VRb$_4$Te$_4$ [P4$_2$/nmc, tetragonal] by r2SCAN+rVV10 => electron band mass 5.20 m_0
Hg$_2$TlCsF$_8$ [P2/m, monoclinic] by DFT-r2SCAN => electron band mass 0.80 m_0
Ca2TeI2 [R-3m] by r2SCAN+rVV10 => electron band mass 0.72 m_0
BiHgSrK [F$\bar{4}$3m, cubic] by r2SCAN+rVV10 => electron band mass 0.23 m_0
LuRbSe$_2$ [R$\bar{3}$m, rhombohedral] by r2SCAN+rVV10 => electron band mass 0.48 m_0
NpCrHgO$_6$ [C2/c, monoclinic] by DFT-r2SCAN => electron band mass 2.60 m_0
PaKRb$_2$S$_4$ [P2/m, monoclinic] by r2SCAN+rVV10 => electron band mass 8.20 m_0
GaNaTeSe [Cc, monoclinic] by r2SCAN+rVV10 => electron band mass 0.25 m_0
Ho$_3$ONSe$_2$ [C2/m, monoclinic] by DFT-r2SCAN => electron band mass 0.98 m_0
Cd$_2$Si$_2$AsP$_3$ [C2, monoclinic] by DFT-r2SCAN => electron band mass 0.37 m_0
MgBF$_5$ [C2/c, monoclinic] by DFT-r2SCAN => electron band mass 0.62 m_0
USc$_2$K$_3$Se$_6$ [C2/m, monoclinic] by r2SCAN+rVV10 => electron band mass 0.72 m_0
IrCuS$_2$ [P2$_1$/m, monoclinic] by DFT-r2SCAN => electron band mass 0.40 m_0
BaCoIrO6 [P312] by r2SCAN+U => electron band mass 2.50 m_0
CrTl$_2$K$_2$Cl$_6$ [C2/m, monoclinic] by r2SCAN+U+rVV10 => electron band mass 2.00 m_0
Sn$_2$Ca$_3$ [P4$_3$2$_1$2, tetragonal] by DFT-r2SCAN => electron band mass 0.51 m_0